At the GGA-PBE level, a neutral Pt vacancy in ZrPtSi (Pnma) (24-atom cell) shows a mean outward shift of the defect site's first shell of neighbours of -0.084 Å and a largest shift of a host atom of 0.111 Å.
According to GGA-PBEsol, a neutral Ga antisite on the Mn site ($\mathrm{Ga_{Mn}}$) in L10-ordered MnGa (32-atom cell) has a mean outward shift of the defect site's first shell of neighbours of 0.019 Å and a largest shift of a host atom of 0.105 Å.
According to GGA-PBEsol, a neutral Al vacancy in fluorite-type Al2Cu (Fm-3m) (24-atom cell) has a mean outward shift of the defect site's first shell of neighbours of 0.024 Å and a largest shift of a host atom of 0.033 Å.
At the GGA-PBEsol level, a neutral Y antisite on the La site ($\mathrm{Y_{La}}$) in trigonal LaYO$_{3}$ (P3m1) (under +2% of biaxial strain in the (0001) plane, 30-atom cell) shows a mean outward shift of the defect site's first shell of neighbours of -0.121 Å and a largest shift of a host atom of 0.248 Å.
According to PBE+D3(BJ), a neutral H vacancy defect ($\mathrm{Vac_{H}}$) (site 1 of 2) in trigonal Mg$_{3}$H$_{4}$O$_{5}$ (P$\bar{3}$m1) (48-atom cell) has a mean outward shift of the defect site's first shell of neighbours of 0.070 Å and a largest shift of a host atom of 0.363 Å.
At the GGA-PBE level, a neutral Te vacancy defect ($\mathrm{Vac_{Te}}$) (site 4 of 6) in trigonal Cd$_{2}$ZnTe$_{3}$ (P3m1) (36-atom cell) shows a mean outward shift of the defect site's first shell of neighbours of 0.026 Å and a largest shift of a host atom of 0.995 Å.
At the GGA-PBEsol level, a neutral Si vacancy (site 3 of 3) in Ni8GeSi3 (Pm) (24-atom cell) shows a mean outward shift of the defect site's first shell of neighbours of -0.037 Å and a largest shift of a host atom of 0.500 Å.
At the GGA-PBEsol level, a neutral Ge vacancy defect ($\mathrm{Vac_{Ge}}$) (next to 4 Ge) in cubic Ge$_{7}$C (P$\bar{4}$3m) (32-atom cell) shows a mean outward shift of the defect site's first shell of neighbours of -0.411 Å and a largest shift of a host atom of 0.461 Å.
At the GGA-PBE level, a neutral As vacancy (site 2 of 3) in In5P2As3 (Cm) (30-atom cell) shows a mean outward shift of the defect site's first shell of neighbours of -0.221 Å and a largest shift of a host atom of 0.395 Å.
At the DFT-LDA level, a neutral H vacancy in CsCaH3 (R-3m) (under -1% of biaxial strain in the (111) plane (on the ordered crystal's own axes), 45-atom cell) shows a mean outward shift of the defect site's first shell of neighbours of 0.026 Å and a largest shift of a host atom of 0.051 Å.
At the GGA-PBEsol level, a neutral O vacancy defect ($\mathrm{Vac_{O}}$) (next to 1 Mo) in tetragonal WMoO$_{6}$ (P4/nmm) (32-atom cell) shows a mean outward shift of the defect site's first shell of neighbours of 0.604 Å and a largest shift of a host atom of 0.604 Å.
According to GGA-PBEsol, a neutral Si vacancy defect ($\mathrm{Vac_{Si}}$) in hexagonal Sc$_{5}$Si$_{3}$ (P6$_{3}$/mcm) (32-atom cell) has a mean outward shift of the defect site's first shell of neighbours of 0.023 Å and a largest shift of a host atom of 0.118 Å.
According to r²SCAN, a neutral Ge antisite on the Mg site ($\mathrm{Ge_{Mg}}$) in antifluorite Mg$_{2}$Ge (Fm$\bar{3}$m) (24-atom cell) has a mean outward shift of the defect site's first shell of neighbours of 0.014 Å and a largest shift of a host atom of 0.014 Å.
At the r²SCAN level, a neutral I vacancy in γ-CuI (F-43m) (32-atom cell) shows a mean outward shift of the defect site's first shell of neighbours of 2.381 Å and a largest shift of a host atom of 2.381 Å.
According to r²SCAN, a neutral Sb antisite on the Ga site ($\mathrm{Sb_{Ga}}$) (next to 1 As and 3 Sb) in trigonal Ga$_{2}$AsSb (P3m1) (36-atom cell) has a mean outward shift of the defect site's first shell of neighbours of 0.249 Å and a largest shift of a host atom of 0.337 Å.
According to GGA-PBE, a neutral O vacancy defect ($\mathrm{Vac_{O}}$) in α-quartz GeO$_{2}$ (27-atom cell) has a mean outward shift of the defect site's first shell of neighbours of -0.277 Å and a largest shift of a host atom of 0.359 Å.
At the PBE+D3(BJ) level, a neutral Ti vacancy defect ($\mathrm{Vac_{Ti}}$) in trigonal TiSn$_{2}$S$_{6}$ (P$\bar{3}$m1) (36-atom cell) shows a mean outward shift of the defect site's first shell of neighbours of -0.075 Å and a largest shift of a host atom of 0.693 Å.
According to GGA-PBE, a neutral Na vacancy in NaBr (R-3m) (under +1.5% of biaxial strain in the (111) plane, 32-atom cell) has a mean outward shift of the defect site's first shell of neighbours of 0.117 Å and a largest shift of a host atom of 0.118 Å.
According to r²SCAN+D3(BJ), a neutral Se vacancy in 2H-NbSe2 (P63/mmc) (24-atom cell) has a mean outward shift of the defect site's first shell of neighbours of 0.215 Å and a largest shift of a host atom of 0.473 Å.
At the GGA-PBE level, a neutral Ti antisite on the Sr site ($\mathrm{Ti_{Sr}}$) in tetragonal Sr$_{2}$TiSnO$_{6}$ (I4/m) (30-atom cell) shows a mean outward shift of the defect site's first shell of neighbours of -0.109 Å and a largest shift of a host atom of 1.319 Å.
According to GGA-PBEsol, a neutral Mn vacancy defect ($\mathrm{Vac_{Mn}}$) in tetragonal Na$_{2}$MnCoAs$_{2}$ (P$\bar{4}$m2) (24-atom cell) (remark: doubtful) has a mean outward shift of the defect site's first shell of neighbours of -0.167 Å and a largest shift of a host atom of 0.247 Å.
At the GGA-PBE level, a neutral Se vacancy defect ($\mathrm{Vac_{Se}}$) (next to 1 Ga and 3 Li) in rhombohedral LiGaSe$_{2}$ (R3m) (28-atom cell) shows a mean outward shift of the defect site's first shell of neighbours of -0.043 Å and a largest shift of a host atom of 0.542 Å.
According to r²SCAN, a neutral Na vacancy defect ($\mathrm{Vac_{Na}}$) in trigonal Na$_{2}$H (P$\bar{3}$m1) (27-atom cell) has a mean outward shift of the defect site's first shell of neighbours of 0.210 Å and a largest shift of a host atom of 0.211 Å.
According to PBE+D3(BJ), a neutral Te vacancy defect ($\mathrm{Vac_{Te}}$) (next to 3 Ga) in hexagonal InGaTe$_{2}$ (P$\bar{6}$m2) (32-atom cell) has a mean outward shift of the defect site's first shell of neighbours of 0.846 Å and a largest shift of a host atom of 0.879 Å.
According to PBE+D3(BJ), a neutral W vacancy (site 4 of 4) in W2S3Se (Pmm2) (24-atom cell) has a mean outward shift of the defect site's first shell of neighbours of -0.010 Å and a largest shift of a host atom of 0.102 Å.
According to r²SCAN, a neutral P vacancy (next to 3 Os and 6 Ti) in TiOsP (P31m) (27-atom cell) has a mean outward shift of the defect site's first shell of neighbours of -0.131 Å and a largest shift of a host atom of 0.308 Å.
At the GGA-PBE level, a neutral N vacancy defect ($\mathrm{Vac_{N}}$) in hexagonal MoN (P6$_{3}$/mmc) (32-atom cell) shows a mean outward shift of the defect site's first shell of neighbours of -0.005 Å and a largest shift of a host atom of 0.061 Å.
At the GGA-PBEsol level, a neutral Cd vacancy defect ($\mathrm{Vac_{Cd}}$) in trigonal CdTe (P3m1) (36-atom cell) shows a mean outward shift of the defect site's first shell of neighbours of -0.285 Å and a largest shift of a host atom of 0.313 Å.
According to GGA-PBEsol, a neutral Al vacancy defect ($\mathrm{Vac_{Al}}$) in cubic Li$_{2}$PdAl (F$\bar{4}$3m) (64-atom cell) has a mean outward shift of the defect site's first shell of neighbours of -0.226 Å and a largest shift of a host atom of 0.689 Å.
According to r²SCAN, a neutral Pt antisite on the Ru site ($\mathrm{Pt_{Ru}}$) in orthorhombic Ru$_{2}$Pt (Immm) (27-atom cell) has a mean outward shift of the defect site's first shell of neighbours of 0.034 Å and a largest shift of a host atom of 0.048 Å.
According to r²SCAN, a neutral P-on-In antisite (site 2 of 3) in In7PAs6 (R3) (28-atom cell) has a mean outward shift of the defect site's first shell of neighbours of -0.097 Å and a largest shift of a host atom of 0.110 Å.
At the GGA-PBEsol level, a neutral Zn antisite on the Mg site ($\mathrm{Zn_{Mg}}$) in tetragonal MgZnO$_{2}$ (P$\bar{4}$m2) (32-atom cell) shows a mean outward shift of the defect site's first shell of neighbours of 0.005 Å and a largest shift of a host atom of 0.018 Å.